DFT (PBEsol) run on Pa₄S₇O in #215 (remark: doubtful: the cell and its end members may not have kept one structure) finished: E_mix (ref. PaO₂ and PaS₂, both Fm3̄m) = 140.1 meV per atom